DFT results

* Sr2AsCl (R-3m): r2SCAN single-crystal elastic constant C13 18.48 GPa, single-crystal elastic constant C33 40.62 GPa, single-crystal elastic constant C44 18.45 GPa, ν_VRH 0.242, aggregate compressional wave velocity V_P 3.871 km s⁻¹, polycrystalline shear wave velocity 2.257 km s⁻¹
* TiLi (P4/nmm): PBEsol single-crystal elastic constant C13 24.68 GPa, single-crystal elastic constant C33 34.12 GPa, single-crystal elastic constant C44 13.97 GPa, ν_VRH 0.299, aggregate compressional wave velocity V_P 4.745 km s⁻¹, polycrystalline shear wave velocity 2.542 km s⁻¹
* ZnSnO3 (R32): LDA single-crystal elastic constant C13 126.1 GPa, single-crystal elastic constant C33 254.2 GPa, single-crystal elastic constant C44 60.70 GPa, ν_VRH 0.348, aggregate compressional wave velocity V_P 6.266 km s⁻¹, polycrystalline shear wave velocity 3.022 km s⁻¹
* MgBeZn2Te4 (P3m1): PBEsol single-crystal elastic constant C13 27.45 GPa, single-crystal elastic constant C33 99.63 GPa, single-crystal elastic constant C44 15.74 GPa, ν_VRH 0.309, aggregate compressional wave velocity V_P 3.864 km s⁻¹, polycrystalline shear wave velocity 2.030 km s⁻¹
* CrRu2ZnN (P4/mmm): GAM single-crystal elastic constant C13 80.93 GPa, single-crystal elastic constant C33 326.4 GPa, single-crystal elastic constant C44 99.52 GPa, max. atomic spin moment m_s 2.828 μ_B, ν_VRH 0.230, aggregate compressional wave velocity V_P 6.182 km s⁻¹
* Rb2InH5 (P4/mmm): LDA single-crystal elastic constant C13 12.07 GPa, single-crystal elastic constant C33 63.97 GPa, single-crystal elastic constant C44 16.02 GPa, ν_VRH 0.228, aggregate compressional wave velocity V_P 3.315 km s⁻¹, polycrystalline shear wave velocity 1.969 km s⁻¹
* CrPt4RhP (P4/mmm): PBEsol single-crystal elastic constant C13 185.9 GPa, single-crystal elastic constant C33 351.7 GPa, single-crystal elastic constant C44 87.48 GPa, max. atomic spin moment m_s 2.632 μ_B, ν_VRH 0.339, aggregate compressional wave velocity V_P 4.832 km s⁻¹
* Re2Sn2S7Se (P3m1): rVV10 single-crystal elastic constant C13 18.05 GPa, single-crystal elastic constant C33 42.14 GPa, single-crystal elastic constant C44 12.44 GPa, max. atomic spin moment m_s 0.720 μ_B, ν_VRH 0.290
* Hf2VS2Se4 (P-3m1): rVV10 single-crystal elastic constant C13 15.34 GPa, single-crystal elastic constant C33 42.94 GPa, single-crystal elastic constant C44 12.16 GPa, max. atomic spin moment m_s 1.260 μ_B, ν_VRH 0.255
* Nb2Ir2GaBi (I-42d): HSE12s single-crystal elastic constant C13 143.2 GPa, single-crystal elastic constant C33 278.6 GPa, single-crystal elastic constant C44 83.89 GPa, ν_VRH 0.320, aggregate compressional wave velocity V_P 4.895 km s⁻¹, polycrystalline shear wave velocity 2.518 km s⁻¹
* Ti4FeCu3 (P4/mmm): PBEsol single-crystal elastic constant C13 146.4 GPa, single-crystal elastic constant C33 173.3 GPa, single-crystal elastic constant C44 59.28 GPa, max. atomic spin moment m_s 0.500 μ_B, ν_VRH 0.386, aggregate compressional wave velocity V_P 5.555 km s⁻¹
* Mg2GeTe4 (I-42m): r2SCAN single-crystal elastic constant C13 22.09 GPa, single-crystal elastic constant C33 29.42 GPa, single-crystal elastic constant C44 16.93 GPa, ν_VRH 0.317, aggregate compressional wave velocity V_P 2.983 km s⁻¹, polycrystalline shear wave velocity 1.544 km s⁻¹